Crystal	Space group	Case	Functional	Remark	net magnetic moment μ [μ_B/atom]
(110)-oriented Co5Fe4 surface	#139	11.9 Å film	DFT-PBEsol	-	2.15
(100)-oriented PbFCl-type FHoS surface	-	7.5 Å film	DFT-PBEsol	-	1.33
(001)-oriented NiO3Tl surface	#62	7.8 Å film	HISS	-	0.20
Co2GeIr2O12Pb	#157	-	DFT (LDA)	-	0.00
Co4MnPd	#10	-	DFT-PBEsol	-	1.68
double perovskite MgNd2O6Ti	-	-	DFT-HSE06	-	0.60
Fe3Pt2Pd	P4/mmm	(101) surface, 10.4 Å film	rev-vdW-DF2	-	1.65
CrMn2C	Cmcm	(110) surface, 5.1 Å film	DFT-r2SCAN	doubtful	1.00
As4La3U	#221	-	r²SCAN+SOC	doubtful: the cells may be in different spin or electronic states, so their differences needn't come from the stated change	0.31
Pd4Co3CuO8	R-3m	-	SOGGA11	-	0.10
(100)-oriented GeNi5 surface	#12	3.7 Å film	r²SCAN+rVV10	-	0.49
Co2Mo	-	thin film exposing the (001) face, about 8 Å thick ({0001} on the underlying hexagonal axes), with Ni for the outermost Co	DFT-HSE06	-	0.85